transition-state theory on rev-vdW-DF2//r2SCAN+rVV10 (no better than guessing on published processes) predicts that the initial uptake of tricarbonyl(trimethylenemethane)ruthenium with no inhibitor on bare Ru(0001) versus α-cristobalite SiO2(101) with 4.9 single silanols per nm² (precursor at 10 Pa) (remark: this method missed its lab check on sticking probabilities; first steps on ideal surfaces, not a film's selectivity; the limits are for a further step that takes 1 s or no time; this approach missed its lab check on selectivity; uptake on Ru(0001) may be too high; uptake on hydroxylated cristobalite may be too low) has a lower limit of log10 of the uptake rate on Ru(0001) over that on hydroxylated cristobalite (250 °C) of 11.5, a lower limit of log10 of the uptake rate on Ru(0001) over that on hydroxylated cristobalite (350 °C) of 10.4, a upper limit of log10 of the uptake rate on Ru(0001) over that on hydroxylated cristobalite (250 °C) of 14.1 and a upper limit of log10 of the uptake rate on Ru(0001) over that on hydroxylated cristobalite (350 °C) of 14.3.